DFT results

1. anatase (titanium dioxide), Cr_Ti center, charge -1, spin 3/2, about D2d symmetry, nucleus: Cr with 6 O at 1.97 to 1.98 Å, part of the defect and with the most spin: HSE06 (remark: transition-metal guests' couplings missed their lab check; the orbital term is left out, and may be large) Fermi contact hyperfine coupling of ⁵³Cr 31.8 MHz, chromium-53 anisotropic hyperfine coupling T (A∥ = a_iso + 2T) -0.09 MHz
2. monoclinic zirconia (space group P2₁/c), Ga_Zr–Ta_Zr center, charge state 0: r2SCAN (remark: such values missed their lab check) initial-state ΔBE(O 1s) vs. defect-free crystal (single atom at r = 1.0 Å from defect center) 0.22 eV, initial-state ΔBE(O 1s) vs. defect-free crystal (single atom at r = 1.6 Å from defect center) -0.18 eV, oxygen 1s initial-state core-level shift (CLS) in binding energy with respect to the pristine crystal, for the one atom with the lower value among 2 inequivalent types 2.5 Å from the center of the defect -0.07 eV, initial-state chemical shift of the oxygen 1s binding energy, referenced to the perfect lattice, for the atom with the higher value of 2 distinct kinds lying 2.5 Å from the centre of the defect 0.47 eV, initial-state ΔBE(O 1s) vs. defect-free crystal (single atom at r = 2.7 Å from defect center) -0.20 eV, initial-state ΔBE(O 1s) vs. defect-free crystal (single atom at r = 2.9 Å from defect center) -0.02 eV
3. the aqueous equilibrium [Fe(C5H7O2)(H2O)4]²⁺ + C5H7O2⁻ ⇌ [Fe(C5H7O2)2(H2O)2]⁺ + 2 H2O, ligand, in any protonation state: acetylacetonate: LC-ωPBE-D3(BJ)/SMD//B3LYP-D4 with no outer waters (remark: the same calculation in ωB97M-V/SMD missed its lab check; the method's mean absolute error on like measurements is 10.4 log units) log₁₀ K_bind (25 °C) 22.4
4. 2H-WS₂ (space group P63/mmc) with Te replacing 2.08% of the S atoms (7.7×10²⁰ cm⁻³), bulk layered material, dopants in the neutral charge state, periodically repeated, pristine-host r2SCAN+rVV10 cell parameters, 3m point symmetry at the dopant site: r²SCAN+rVV10 (remark: not checked against measurements) mean radius R1 of the first coordination shell of Te 2.694 Å, displacement of the Te atom from its ideal lattice site 0.35 Å, average nearest-neighbor distance of the replaced atom in the undoped crystal 2.409 Å
5. SiO₂ on (001)-oriented Si₀.₇₅Ge₀.₂₅ strained to match the silicon lattice, Si atom (bonded to 4 Si at 2.37 to 2.61 Å; 2.1 Å from the defect's centre; 6.6 Å into the Si0.75Ge0.25 from the interface) at a Ge vacancy (charge -2; 7.7 Å into the Si0.75Ge0.25 from the interface) in a stack: HSE06 (remark: one small model of the interface; the alloy is an ordered stand-in) ground-state IAO charge of Si -0.10 e
6. amorphous gallium zinc oxide with an atomic Ga:Zn ratio of 1:5, H atom (neighbours Zn at 1.68 Å (which has 3 O), Zn at 1.70 Å (3 O); nearest O at 2.52 and 2.62 Å) at an O vacancy with one H 3.4 Å away (charge 0; as H on metal; the missing O was bonded to 1 Ga and 3 Zn; the metals nearest to the vacant site are Ga at 1.6 Å, Zn at 1.9 Å, Zn at 2.4 Å, Zn at 2.5 Å and Zn at 3.3 Å): LAK on r²SCAN geometries (remark: not checked against measurements; a learned potential made the glass; the structure isn't a minimum in HSE06; this form is never the stable one in HSE06) one-third of the trace of the ¹H hyperfine tensor 3.6 MHz, smallest-magnitude principal value of the ¹H hyperfine tensor 2.5 MHz, ¹H hyperfine interaction along the principal axis of second-strongest coupling 2.8 MHz, principal value of A(¹H) with the largest magnitude 5.5 MHz
7. silicon carbide (space group P6₃mc), substitutional Nb on the Si site at the Si-core 30° Shockley partial in the basal plane, 4H polytype, Burgers vector 1/3⟨1-100⟩, line along ⟨11-20⟩, glide plane (0001), core structure: glide set, with its core atoms paired along the line, one defect per 12.3 Å of line: HSE06 on r²SCAN geometries (remark: the same calculation in r2SCAN missed its lab check in Si) defect–dislocation binding energy for q = +1, positive for attraction 0.75 eV, defect–dislocation binding energy for q = 0, positive for attraction 1.12 eV, defect–dislocation binding energy for q = -1, positive for attraction 1.11 eV
8. a-In–Ga–Zn–O with cation ratio In:Ga:Zn = 2:1:1, O atom (bonded to 3 In; 3.36 Å from the defect) at an O vacancy holding one H (charge +1; as H on metal; the missing O was bonded to 3 In; nearest metals In at 1.9 Å, In at 2.1 Å, In at 2.3 Å, In at 3.1 Å and Ga at 3.3 Å): HSE06 on r²SCAN geometries (remark: such values missed their lab check; a learned potential made the glass) electric quadrupole coupling constant C_Q of the O-17 nucleus 3.86 MHz
9. Ru(CH₃)Cl₃* dissociation into RuCl₃* and CH₃* on the Al/Ru-terminated RuAl(110) surface: harmonic transition-state theory on RPBE//rev-vdW-DF2 log10 of the forward rate constant in s⁻¹ at 200 °C 5.6, log10 of the forward rate constant in s⁻¹ at 300 °C 6.9, log10 of the forward rate constant in s⁻¹ at 400 °C 7.9, log₁₀(k_−1/s⁻¹), reverse step, per site with θ = 1 for each reacting adsorbate, T = 300 °C 11.2
10. reaction Al(Me-amd)I* → AlI* + Me-amd* on Al/Cu-terminated θ-CuAl2(101), Me-amd: N,N'-dimethylacetamidinate: RPBE//rev-vdW-DF2 forward activation barrier from the adsorbed reactant 0.93 eV
11. silicon, C_Si–Clᵢ center, N↑ − N↓ equivalent to 1 μB at q = 0 and 0 μB at q = -1, higher-lying local minimum at q = -1: HISS (remark: one charge would lose its carrier to a band; such values missed their lab check) Franck–Condon relaxation energy in charge state 0 after a vertical transition from charge state -1 0.18 eV, Huang–Rhys factor in charge state 0, starting from the geometry of charge state -1 6.1, effective vibrational quantum ħΩ at charge 0 along the generalized coordinate Q between charge states 0 and -1 29 meV, Franck–Condon relaxation energy in charge state -1 after a vertical transition from charge state 0 0.09 eV, Huang–Rhys factor in charge state -1, starting from the geometry of charge state 0 3.4, effective vibrational quantum ħΩ at charge -1 along the generalized coordinate Q between charge states 0 and -1 28 meV
12. a Si dangling bond (backed by two O and one Si) with Al in place of the Si near the interface of SiO2 on Si(001) (model 2), 0.9 Å into the amorphous SiO2 from interface 1: HSE06 (remark: one site in one model; the defect moves or rebonds away from this site; this method missed its lab check) isotropic part of the 29Si hyperfine tensor at the atom with the largest spin, charge state -1 -286.5 MHz
13. ordered Mg₀.₂₅Zn₀.₇₅Se (space group P4̄3m), Crᵢ center, alloy with an ordered atomic arrangement: HSE06 (remark: a lower state may be missing; this method missed its lab check on levels) zero-phonon line energy E_ZPL for capture of an electron by the defect with charge +2 1.77 eV, lattice relaxation energy for electron capture by the +2 charge state 0.61 eV, luminescence peak if a centre of charge +2 captures an electron radiatively 1.17 eV, FWHM at room temperature of the luminescence from electron capture by a centre of charge +2 0.43 eV
14. interstitial H in amorphous In-W-Zn oxide (In:W:Zn = 3:1:2), 155-atom sample no. 1, Fermi level at the conduction band minimum, against ½H2: HISS (remark: a learned potential made the glass; not checked against measurements) defect formation energy at the lowest-energy site, q = +1 -0.18 eV, ΔEf(q = -1) at the lowest-energy site, with q = -1 limited to the hydride -0.36 eV, formation energy E_f at the most favorable site for OH with two neighboring trapped electrons at charge -1 -0.55 eV
15. amorphous In-Zn oxide (In:Zn = 5:1), Zn atom (bonded to 4 O; 3.05 Å from the defect) at an O vacancy (charge +2; the missing O was bonded to 3 In; nearest metals In at 2.1 Å, In at 2.1 Å, In at 2.7 Å, Zn at 3.0 Å and In at 3.8 Å): LAK on r²SCAN geometries (remark: such values missed their lab check; a learned potential made the glass) ⁶⁷Zn quadrupole coupling constant (C_Q) -22.9 MHz
16. [TeO₂(C₆H₄O₂)(OH)₂]2− in water, octahedral, singlet, ligand bound by 2 phenolic O; ligand, in any protonation state: catecholate: B3LYP-D4/C-PCM with no outer waters highest normal-mode frequency (harmonic) 3756 cm⁻¹